{"compound": "the aqueous cleavage of the Si-H bond of Si(SiH3)(SnH3)(OH)-H (a cluster model of SiGeSn) by HF2⁻", "system": "3 further explicit waters, etchant at 1 mol/L, associative path", "method": "ωB97M-V/C-PCM//B3LYP-D4", "remark": "this method missed its lab check; the change with temperature is unreliable", "base-10 logarithm of the per-bond Eyring rate in s⁻¹ at 80 °C and an etchant concentration of 1 mol L⁻¹": 2.6}
{"compound": "substitutional Nb at a site 3.1 Å below the W(100) surface", "method": "RPBE on rescaled rev-vdW-DF2 geometries", "remark": "the same calculation in rev-vdW-DF2 missed its lab check on pure metals", "reaction energy ΔE for host + Nb(s) → Nb-substituted host + W(s) [eV]": -0.31, "seg. energy (ref. like site at depth 4.6 Å, negative favors this site) [eV]": -0.13}
{"compound": "aminated monoclinic HfO2(001) bearing 3.8 μ-NH2 and 3.8 μ-OH per nm²", "system": "gain peak (mostly the O-H stretch of hydrogen-bonded OH bonded to two Hf) in the infrared difference spectrum (after less before, reacting groups only, field normal to the surface, 20 cm-1 line width) of the step N-H* + MoO2Cl2 → N-MoO2Cl* + HCl, 1.1 nm² cell", "method": "r2SCAN+rVV10", "remark": "such values missed their lab check in r2SCAN+rVV10; the product may have lower forms", "wave number (harmonic) [1/cm]": 2834}
{"compound": "Ge(111) with one F bonded to every outermost Ge atom", "system": "etch step (*Ge)GeF3 + HCl(g) → *GeH + GeClF3(g) (HCl breaking the last Ge-Ge back bond; once the site has reacted with 2 F2), 1.25 nm² cell", "method": "r2SCAN+rVV10", "remark": "not checked against measurements; a better way to the gas may need less; an adsorbed atom starts beneath the surface; other bonds change too", "product desorption energy [eV]": 0.60}